Calculated properties

AlF3 (Pm-3m), neutral Al vacancy, 32-atom cell by PBEsol => calculated max. energy gap near E_F 7.235 eV, calculated energy gap between occupied and unoccupied states 0.148 eV; vs experimental value: undoped AlF3 (R-3c): band gap = 11.0 eV (approximate value)
SiGe3H, sheet, with Br for the outermost H by LDA (remark: doubtful: the gap is so narrow that the bands may be crossed or inverted) => calculated band gap E_g 0.07 eV
Cu₄SrAs₂ (R3̄m), S_As, 1 in 8 by PET-MAD-S 1.6 (machine-learned potential) => energy of substitution -0.47 eV
(112̄0) HfSe surface (P6̄m2), 8.7 Å film by rSCAN => electron work function 3.63 eV
PbCl₂, 2D sheet by r2SCAN => ionization potential 7.59 eV
Na₄Cl₃F (Pm3̄m) by MACE-MPA-0 (machine-learned potential) => polycrystalline shear modulus in the Voigt-Reuss-Hill approximation 15.29 GPa, Young's modulus E in the Hill approximation 37.71 GPa, polycrystalline Poisson's ratio ν (Hill average) 0.233, isotropic aggregate V_P 4.564 km s⁻¹, polycrystalline transverse sound velocity 2.692 km s⁻¹, Debye temperature from elastic constants 319.9 K
ordered PbSe₀.₂Te₀.₈ (I4/mmm) by LDA => calculated max. energy gap near E_F 0.267 eV, calculated energy gap between occupied and unoccupied states 0.267 eV
CoFe (Pm-3m) by PBE => magnetic moment per atom 2.22 μB/atom; vs experimental value: saturation moment per atom = 2.35 μB (CuZn type, 0 K, ordered state)
TiHf₂WO₈ (C222) by PBEsol => ρ 7.700 g/cc, nearest-neighbor distance averaged over all atoms 2.000 Å, cell parameter a 5.549 Å, length of lattice vector b 10.04 Å, c-axis lattice parameter 5.551 Å, mean nearest-neighbour (NN) distance of titanium for a coordination number of 6 1.999 Å
NiCeAs (P6₃/mmc) by SevenNet-0 (machine-learned potential) => C44 33.97 GPa, polycrystalline Poisson's ratio ν (Hill average) 0.381, isotropic aggregate V_P 4.222 km s⁻¹, polycrystalline transverse sound velocity 1.851 km s⁻¹, Debye temperature from elastic constants 231.7 K
(100) InHg₂ surface (I4/mmm), 9.2 Å film by PBEsol => electron work function 4.22 eV
(100) PdPtSi surface (I4̄m2), 10.1 Å film by PBEsol => surface formation energy 1.49 J/m²
Ag₃Cl₂F (I4/mmm) by PBEsol => m_e* 0.31 m_0
PbGe₃ (P4̄m2), v_Ge⁰ (next to 2 Ge and 2 Pb), 32-atom cell, Ge-rich by PBE => defect formation energy 0.80 eV
Fe₂As (P4/nmm) by r2SCAN (remark: doubtful: it includes the strain energy of another functional's geometry) => ΔH_f 0.06 eV atom⁻¹
(100) SnTiSr₂O₆ surface (I4/m), 11.2 Å film by PBEsol+U (remark: doubtful: it includes the strain energy of another functional's geometry) => surface formation energy 1.31 J/m²